Simulation summary

At the PBEsol on rescaled r²SCAN geometries level, the Mg-Cl pair (Mg on Cu's site and Cl on Cu's site) in Cu (No. 225) (supercell, N_sites = 108) (remark: not checked against measurements; only an order of magnitude, with no vibrational entropy) shows a log10 of the equilibrium pairing constant (the pairs' concentration over the product of the lone atoms', all per host atom, in dilute solution at 100 °C) of 4.0 and a log10 of the equilibrium pairing constant (the pairs' concentration over the product of the lone atoms', all per host atom, in dilute solution at 400 °C) of 2.7.